crystal; case; functional; remark; E_seg relative to a substitutional site in bulk Rh (negative if bound) [eV]
W at the Rh Σ3 (111)[1-10] symmetric tilt GB (fcc); substitutional at a Rh site 2.2 Å from the GB plane, one solute per 0.75 nm²; r²SCAN; this method missed its lab check; -0.06